Computed values

At the r²SCAN+SOC level, a lead dopant on an indium site in monoclinic Ni₂Au₂In [C2/c] (1/6 substitution) (remark: doubtful: it includes the strain energy of another functional's geometry) shows an energy of substitution of 1.0 eV.

At the r²SCAN+rVV10 level, a phosphorus dopant on a carbon site (site 5 of 5) in monoclinic Si₆C₅Ge [Pm] (with 20% phosphorus) shows an electronic DOS in a window of about ±0.4 eV centered on the Fermi energy of 0.128 states/eV per atom.

At the DFT (PBEsol) level, a tetragonal Ti₂Mo₂Rh(110) slab [I4/mmm] (8.8 Å slab) shows an electronic DOS in a window of about ±0.2 eV centered on the Fermi energy of 0.852 states/eV per atom.

According to SevenNet-l3i5 (machine-learned potential), a zinc dopant on a platinum site in trigonal Mg₆Rh₂Pt [P-3m1] (1/4 substitution) has an energy of substitution of 1.7 eV.

According to DFT-LDA, a neutral gallium-on-platinum antisite defect in rhombohedral Pt₃GaO₈ [R-3m] (24-atom supercell, referenced to the pure elements) (remark: doubtful: it includes the strain energy of another functional's geometry) has a defect formation energy of -2.3 eV.

According to HSE06 hybrid DFT, a neutral Ga-on-Al antisite in Ga3AlAs2Sb2 [Cmm2] (32-atom cell) has a calculated largest energy gap near the Fermi level of 0.772 eV and a calculated electronic gap between occupied and empty levels of 0.772 eV.

According to DFT (PBEsol), the (010) surface of Pd4Au3Sn2 [C2/m] (6.2 Å film) has a surface energy per unit area of 1.3 J/m^2.

According to HSE06+D3, a sheet of InGaSeTe [P3m1] (1 layer) (remark: doubtful) has a VBM depth below vacuum of 5.8 eV.

According to DFT (PBEsol), a (11-20) film of BaMoF₆ (~11 Å thick, indexed on the ordered crystal's axes) has an a-axis lattice constant of 4.958 angstrom, a length of lattice vector b of 6.500 angstrom, a mean nearest-neighbour distance of 2.043 angstrom and a thickness d from the bottommost to the topmost atom of 10.19 angstrom.

According to MACE-MPA-0 (machine-learned potential), NaBa4Ta3O12 [Im-3m] has a cell volume per atom of 15 Å^3/atom.

At the HSE06 hybrid DFT level, a tetragonal Ta₂VMo₃(101) slab [P4/mmm] (11.9 Å slab) shows a calculated energy band gap of 0.0 eV.

At the HSE06+D3(BJ) level, Hf substituting for Ta in 2H-TaS2 [P63/mmc] (4.17% Hf) (remark: doubtful: the cells may differ in a second way, such as a distortion that only some of them made, so their differences needn't come from the stated change) shows an electronic DOS in a window of about ±0.4 eV centered on the Fermi energy of 0.427 states/eV per atom.

According to r²SCAN+rVV10, Te substituting for I in BaH4O2I2 [C2/c] (1 in 8) has a total spin magnetic moment of the cell of 1 Bohr magnetons and a largest local magnetic moment (spin contribution) of 0.437 Bohr magnetons.

At the r2SCAN meta-GGA level, a neutral H interstitial in CaYIr4 [F-43m] (24-atom cell) shows an electronic DOS in a window of about ±0.4 eV centered on the Fermi energy of 0.702 states/eV per atom.

According to rVV10, a tellurium dopant on a selenium site (site 1 of 3) in monoclinic As₂Se₃ [P2₁/c] (1/24 substitution) has an energy of substitution of 0.4 eV.

According to DFT-LDA, a sheet of rhombohedral NbSeTe [R3m] (layer number N = 1) (remark: doubtful) has a workfunction of 5.5 eV.